{"formula": "tetragonal ordered Ti0.5Zr0.5C", "sg": "I41/amd", "xc": "PET-MAD-S 1.6 (machine-learned potential)", "formation energy [eV per atom]": -0.97}
{"formula": "hexagonal KSnSb", "sg": "P63mc", "xc": "DFT (LDA)", "formation energy [eV per atom]": -0.36}